Simulation summary

At the r2SCAN+D3(BJ) level, Sc2Si4O11 in P-1 (under 3 GPa) shows an a-axis lattice constant of 5.232 Å, a lattice parameter b of 5.252 Å, a length of lattice vector c of 9.557 Å, a density ρ of 2.710 g/cm³, an average nearest-neighbour interatomic distance of 1.657 Å and a shortest O–neighbor distance in the first coordination shell of 1.614 Å. At the r2SCAN+D3(BJ) level, ordered GaTe0.5S0.5 in P-3m1 (uniaxially strained by +1.6% along [1-100]) shows a total energy per atom referenced to zero strain of 1.705 meV per atom and a uniaxial stress σ (positive in tension) of 1.383 GPa. According to CHGNet 0.3.0 (machine-learned potential), cobalt cyanamide in P6_3/mmc has a mean atomic volume of 10.0 Å3/atom. At the PET-MAD-S 1.6 (machine-learned potential) level, ordered NbSe0.5S0.5 in Cm (-2% isotropic strain within the (001) plane) shows a total energy per atom referenced to zero strain of 11.08 meV per atom and a direction-averaged in-plane stress σ_ip (positive for tension) of -5.357 GPa. At the HISS level, BaCaMnO4 in I4mm shows a calculated E_gap of 2.78 eV. According to GGA-PBEsol, CoFe7B4 in Amm2 has a heat of formation of -0.37 eV/atom. At the MACE-MPA-0 (machine-learned potential) level, PbPdPt2O6 in Cmmm shows a bulk modulus B_0 of 154 GPa. According to GGA-PBEsol, ErNiAs in F-43m has a bulk modulus B_0 of 105 GPa.